Calculated properties

Formula; Space group; Method; Remark; net magnetic moment μ [μB/atom]
CuCdAlTe₃; Cm, #8; r²SCAN+rVV10; -; 0.00
Ge2ON2; Cmc21; DFT (r2SCAN); -; 0.00
Zn₁₆TaSi₁₅O₄₈; P1, #1; DFT (r2SCAN); the magnetic order is undecided; 0.01
ErZr2Fe9; R-3m; DFT (r2SCAN); 4f moments left out; 1.52
Ta₂Te₃; C2/m, #12; DFT (LDA); -; 0.00
Ag₂CuPS₄; Pmn2₁, #31; hybrid DFT (HSE06); -; 0.00
Nd2Te; I4/mmm; r²SCAN+rVV10; 4f moments left out; 0.00
Eu₅Pt₂; C2/c, #15; DFT (r2SCAN); -; 5.20